Simulation summary

Formula	System	Theory	Remark	lg(r_net / s⁻¹) per site, competing pathways excluded, T = 150 °C	lg(r_net / s⁻¹) per site, competing pathways excluded, T = 250 °C	lg(r_net / s⁻¹) per site, competing pathways excluded, T = 350 °C
Cu (111), bare	reaction HfCp(NMe2)3 → Hf(C5H5)(NMe2)2* + NMe2* (HfCp(NMe2)3 = (cyclopentadienyl)tris(dimethylamido)hafnium) at a full inhibitor layer of butyltrihydroxysilane (bound by Si(nBu)(OH)3 → SiC4H11O3* + ½ H2; 5.4 per nm²), 1.48 nm² periodic slab, gas held at 10 Pa	transition-state theory on optB88-vdW//r²SCAN+rVV10	not checked against measurements; a surface atom is drawn up, over an unknown barrier; from a constrained structure, not a true saddle; its electronic state is in doubt; the final products' energy is unknown; the reference layer relaxed to a lower form; with estimated vibrations	-36.7	-30.8	-26.7
amorphous SiO2 with 4.1×10¹⁴ OH/cm²	reaction [C2H3O2]* + CoCp(CO)2 → [C2H3O2]Co(C5H5)(CO)* + CO (CoCp(CO)2 = dicarbonyl(cyclopentadienyl)cobalt) at a full inhibitor layer of acetic acid (bound by AcOH + OH* → C2H3O2* + H2O; 3.4 per nm²), 1.45 nm² periodic slab, gas held at 10 Pa	transition-state theory on ωB97M-V//r²SCAN+rVV10	not checked against measurements; an unconfirmed saddle; its electronic state is in doubt; one patch of a glass that a learned potential made; the slab has a lower form; with estimated vibrations	-12.1	-9.8	-8.3